PET-OMat-S (machine-learned potential) predicts that InCdRhIr (F-43m) has a bulk modulus K of 155 GPa.
PBEsol predicts that ordered Ca₂NCl₀.₅I₀.₅ (P-6m2) (at 2 gigapascals) has a cell volume per atom of 20 Å³ per atom.
MACE-MPA-0 (machine-learned potential) gives In₂SMoO₈ (Cmmm) a cell volume per atom of 12 Å³ per atom.
mBEEF predicts that Bi₂O₂Se (I4/mmm) (at 5 gigapascals) has a computed minimum direct energy gap of 1.803 eV.
PET-MAD-S 1.6 (machine-learned potential) gives PbGe₂ (P-3m1) a GH of 21.61 GPa, an E_VRH of 56.37 GPa, a c11 of 81.99 GPa, a c12 of 32.78 GPa, a c13 of 30.37 GPa and a c33 of 80.60 GPa.
AM05 gives ZrS₂ (Pca2₁) a cell volume per atom of 20 Å³ per atom.
r²SCAN gives ordered Mg₀.₈Zn₀.₂S₀.₈Te₀.₂ (I-4) an ω_max(Γ) of the simulation cell of 342.4 cm-1 and an alloy formation enthalpy from the I-4 parent compounds Zn₅S₄Te and Mg₅S₄Te of 19.15 meV/atom.
PBEsol gives TlAgI₂ (I4/mcm) (at 2 gigapascals) a min. optical phonon freq. at Γ (imag. as negative) of 23.60 cm-1.